Simulation summary

Within r²SCAN, Al_Ga-H complex near the a-HfO2/a-InGa3Zn2O8 interface (3.0 Å from interface 1 on the amorphous InGa3Zn2O8 side) (remark: one site in one model; not checked against measurements) is found to have a binding energy (positive if bound) relative to a free H atom (Fermi level at the VBM of amorphous InGa3Zn2O8) of 4.99 eV, a binding energy (positive if bound) relative to a free H atom (Fermi level at mid-gap of amorphous InGa3Zn2O8) of 4.14 eV and a binding energy (positive if bound) relative to a free H atom (Fermi level at the CBM of amorphous InGa3Zn2O8) of 3.28 eV. Within r²SCAN, a Si dangling bond (backed by three C) with added H near the interface of nitrided SiO2 on the polar faces of 4H-SiC (0.7 Å into the 4H-SiC from interface 1, the Si face, (0001), of 4H-SiC against nitrided SiO2) (remark: one site in one model; a lower structure may be missing; the same calculation in HSE06 missed its lab check) is found to have a binding energy (positive if bound) relative to a free H atom (charge 0 before and after) of 3.89 eV, a binding energy (positive if bound) relative to a free H atom (Fermi level at the VBM of 4H-SiC) of 2.82 eV, a binding energy (positive if bound) relative to a free H atom (Fermi level at mid-gap of 4H-SiC) of 3.89 eV and a binding energy (positive if bound) relative to a free H atom (Fermi level at the CBM of 4H-SiC) of 3.73 eV. Within HSE, an O vacancy with added H near the interface of amorphous HfO2 on amorphous InGaZn4O7 (0.9 Å into the amorphous InGaZn4O7 from interface 2) (remark: one site in one model; the passivant doesn't stay bonded at the defect; includes a wider rearrangement of the stack; not checked against measurements) is found to have a binding energy (positive if bound) relative to a free H atom (charge +1 before and after) of 3.89 eV. Within r²SCAN, defect complex of an oxygen vacancy and an added hydrogen atom near the a-Al2O3/a-InGaZnO4 heterointerface (5.1 Å from interface 2 on the amorphous Al2O3 side) (remark: one site in one model; includes a wider rearrangement of the stack; a lower structure may be missing; the passivant doesn't stay bonded at the defect; not checked against measurements) is found to have a binding energy (positive if bound) relative to a free H atom (charge +2 before and after) of -0.43 eV. defect complex of an oxygen vacancy and an added hydrogen atom near the a-HfO2/a-In3GaZn2O8 heterointerface (0.5 Å from interface 2 on the amorphous In3GaZn2O8 side) was studied in HISS (remark: one site in one model; the defect moves or rebonds away from this site; a lower structure may be missing; not checked against measurements), where its binding energy (positive if bound) relative to a free H atom (Fermi level at the CBM of amorphous In3GaZn2O8) equals 2.14 eV. Within HSE, Ge on Si's site with added H near the interface of amorphous SiO2 on amorphous InGaZnO4 (model 2) (2.5 Å into the amorphous SiO2 from interface 1) (remark: one site in one model; not checked against measurements) is found to have a binding energy (positive if bound) relative to a free H atom (Fermi level at the VBM of amorphous InGaZnO4) of 5.05 eV, a binding energy (positive if bound) relative to a free H atom (Fermi level at mid-gap of amorphous InGaZnO4) of 3.74 eV and a binding energy (positive if bound) relative to a free H atom (Fermi level at the CBM of amorphous InGaZnO4) of 2.43 eV. defect complex of an oxygen vacancy and an added hydrogen atom near the a-Al2O3/a-InGa3Zn2O8 heterointerface (4.9 Å from interface 1 on the amorphous InGa3Zn2O8 side) was studied in HISS (remark: one site in one model; a lower structure may be missing; the passivant doesn't stay bonded at the defect; not checked against measurements), where its binding energy (positive if bound) relative to a free H atom (charge +2 before and after) equals 2.53 eV. Within r²SCAN, Hf_In + H near the a-Al2O3/bixbyite-In2O3(001) interface (in bixbyite In2O3, 3.7 Å from interface 1) (remark: one site in one model; not checked against measurements) is found to have a binding energy (positive if bound) relative to a free H atom (Fermi level at the VBM of bixbyite In2O3) of 3.78 eV, a binding energy (positive if bound) relative to a free H atom (Fermi level at mid-gap of bixbyite In2O3) of 2.95 eV and a binding energy (positive if bound) relative to a free H atom (Fermi level at the CBM of bixbyite In2O3) of 2.11 eV. a Si DB (back bonds: 2 Si, 1 O) + H near the HfO2/Si(001) interface (interface 1 (HfO2 on the upper Si(001) face), 0.5 Å into the Si) was studied in r²SCAN (remark: one site in one model; a lower structure may be missing; the same calculation in HSE06 missed its lab check), where its binding energy (positive if bound) relative to a free H atom (charge 0 before and after) equals 3.63 eV, its binding energy (positive if bound) relative to a free H atom (Fermi level at the VBM of Si) equals 3.63 eV, its binding energy (positive if bound) relative to a free H atom (Fermi level at mid-gap of Si) equals 3.63 eV and its binding energy (positive if bound) relative to a free H atom (Fermi level at the CBM of Si) equals 3.63 eV. an O vacancy with added H near the interface of SiO2 on the polar faces of GaN (amorphous SiO2 on GaN(0001) (Ga face), interface no. 1, 0.7 Å from the interface into the SiO2) was studied in HISS (remark: one site in one model; not checked against measurements), where its binding energy (positive if bound) relative to a free H atom (charge +1 before and after) equals 3.82 eV, its binding energy (positive if bound) relative to a free H atom (charge 0 before and after) equals 2.47 eV and its binding energy (positive if bound) relative to a free H atom (Fermi level at mid-gap of GaN) equals 3.34 eV. an O vacancy with added H near the interface of La-doped HfO2/SiO2 on Si(001) (0.2 Å into the amorphous HfO2 from interface 2, the first interface of SiO2 with HfO2) was studied in HSE (remark: one site in one model; includes a wider rearrangement of the stack; a lower structure may be missing; not checked against measurements), where its binding energy (positive if bound) relative to a free H atom (Fermi level at the CBM of Si) equals 2.30 eV. an O dangling bond (backed by one Si) with added H near the interface of SiO2 on Si(001) (model 2) (3.8 Å from interface 2 on the amorphous SiO2 side) was studied in HISS (remark: one site in one model; a lower structure may be missing; the same calculation in HSE06 missed its lab check), where its binding energy (positive if bound) relative to a free H atom (charge 0 before and after) equals 5.46 eV. Within r²SCAN, defect complex of an oxygen vacancy and an added hydrogen atom near the a-HfO2/a-In2O3 heterointerface (0.6 Å from interface 1 on the amorphous In2O3 side) (remark: one site in one model; a lower structure may be missing; the passivant doesn't stay bonded at the defect; not checked against measurements) is found to have a binding energy (positive if bound) relative to a free H atom (charge +2 before and after) of 3.01 eV. defect complex of an oxygen vacancy and an added hydrogen atom near the a-Al2O3/a-InGaZn4O7 heterointerface (0.2 Å from interface 2 on the amorphous InGaZn4O7 side) was studied in HSE (remark: one site in one model; the passivant doesn't stay bonded at the defect; includes a wider rearrangement of the stack; not checked against measurements), where its binding energy (positive if bound) relative to a free H atom (charge +1 before and after) equals 3.40 eV and its binding energy (positive if bound) relative to a free H atom (Fermi level at the CBM of amorphous InGaZn4O7) equals 3.03 eV. Within HISS, an O vacancy with added H near the interface of amorphous HfO2 on amorphous InGaZnO4 (0.0 Å into the amorphous HfO2 from interface 1) (remark: one site in one model; includes a wider rearrangement of the stack; a lower structure may be missing; not checked against measurements) is found to have a binding energy (positive if bound) relative to a free H atom (Fermi level at the CBM of amorphous InGaZnO4) of 3.27 eV. an O vacancy with added H near the interface of orthorhombic Hf0.5Zr0.5O2(100) on amorphous SiO2 (located 0.3 Å inside the orthorhombic Hf0.5Zr0.5O2 layer from interface 1) was studied in r²SCAN (remark: one site in one model; includes a wider rearrangement of the stack; not checked against measurements), where its binding energy (positive if bound) relative to a free H atom (charge -1 before and after) equals 3.20 eV and its binding energy (positive if bound) relative to a free H atom (Fermi level at the CBM of orthorhombic Hf0.5Zr0.5O2) equals 3.02 eV. Sn_In-H complex near the a-Al2O3/a-In3GaZn2O8 interface (0.0 Å from interface 1 on the amorphous Al2O3 side) was studied in HISS (remark: one site in one model; not checked against measurements), where its binding energy (positive if bound) relative to a free H atom (charge +1 before and after) equals 1.60 eV, its binding energy (positive if bound) relative to a free H atom (Fermi level at the VBM of amorphous In3GaZn2O8) equals 5.59 eV, its binding energy (positive if bound) relative to a free H atom (Fermi level at mid-gap of amorphous In3GaZn2O8) equals 4.00 eV and its binding energy (positive if bound) relative to a free H atom (Fermi level at the CBM of amorphous In3GaZn2O8) equals 2.41 eV. Within HSE, a C dangling bond (backed by three Si) with added H near the interface of Al2O3 on 4H-SiC(0001) (1.1 Å into the 4H-SiC from interface 2, the C face, (000-1), of 4H-SiC against Al2O3) (remark: one site in one model; a lower structure may be missing; this method missed its lab check) is found to have a binding energy (positive if bound) relative to a free H atom (charge 0 before and after) of 4.21 eV, a binding energy (positive if bound) relative to a free H atom (Fermi level at the VBM of 4H-SiC) of 4.21 eV, a binding energy (positive if bound) relative to a free H atom (Fermi level at mid-gap of 4H-SiC) of 3.91 eV and a binding energy (positive if bound) relative to a free H atom (Fermi level at the CBM of 4H-SiC) of 2.34 eV.